DFT results

Compound, Case, Method, Remark, Energy relative to Ab Bc stacking [meV per unit cell], d_int (distance between the layers' facing atomic planes) [Å]
parallel bilayer of BN in Ab Ab stacking, "-4% equibiaxial strain, bottom-up stacking notation, uppercase anions", rev-vdW-DF2, not checked against measurements; sensitive to the choice of valence shells, 22.55, 3.519